Calculated properties

* L12 TiIr3 (space group Pm-3m, cubic), calculated at 600 K: r2SCAN median mean free path of heat carriers 22 nm, median vg of heat-carrying phonons 2.6 km/s, median lifetime of heat-carrying phonons 7.2 ps
* Mg2GeSe4 (space group I-42m), at 300 K: r²SCAN+rVV10 median mean free path of heat carriers 36 nm, median vg of heat-carrying phonons 1.8 km/s, median lifetime of heat-carrying phonons 18 ps
* CaMgSnO4 (space group Imma), at 600 K: r2SCAN median mean free path of heat carriers 15 nm, median vg of heat-carrying phonons 3.4 km/s, median lifetime of heat-carrying phonons 4.1 ps
* 3C-SiC (space group F-43m), at 600 K: r2SCAN median mean free path of heat carriers 130 nm, median vg of heat-carrying phonons 7.0 km/s, median lifetime of heat-carrying phonons 19 ps
* tarbuttite (zinc hydroxyphosphate), calculated at 300 K: r2SCAN median mean free path of heat carriers 36 nm, median vg of heat-carrying phonons 2.7 km/s, median lifetime of heat-carrying phonons 9.7 ps
* cubic Pd2Sc2O7 (space group Fd-3m, cubic), calculated at 300 K: r2SCAN median mean free path of heat carriers 130 nm, median vg of heat-carrying phonons 4.4 km/s, median lifetime of heat-carrying phonons 21 ps
* rhombohedral Mn2InTaO6 (space group R3, rhombohedral), calculated at 600 K: r²SCAN+U median mean free path of heat carriers 25 nm, median vg of heat-carrying phonons 3.0 km/s, median lifetime of heat-carrying phonons 6.1 ps
* cubic K4CaNp3O12 (space group Im-3m, cubic), calculated at 300 K: r2SCAN median mean free path of heat carriers 2.0 nm, median vg of heat-carrying phonons 2.9 km/s, median lifetime of heat-carrying phonons 0.87 ps
* Zn2ZrF8 (space group C2/m), at 300 K: r2SCAN median mean free path of heat carriers 8.8 nm, median vg of heat-carrying phonons 2.3 km/s, median lifetime of heat-carrying phonons 3.0 ps
* CrSiTe3 (space group R-3), at 300 K: r²SCAN+rVV10 median mean free path of heat carriers 100 nm, median vg of heat-carrying phonons 2.0 km/s, median lifetime of heat-carrying phonons 43 ps
* monoclinic CoCr2Se4 (space group C2/m, monoclinic), calculated at 600 K: r2SCAN median mean free path of heat carriers 9.6 nm, median vg of heat-carrying phonons 2.5 km/s, median lifetime of heat-carrying phonons 3.5 ps
* triclinic Y3TaO7 (space group P-1, triclinic), calculated at 300 K: r2SCAN median mean free path of heat carriers 36 nm, median vg of heat-carrying phonons 3.3 km/s, median lifetime of heat-carrying phonons 8.8 ps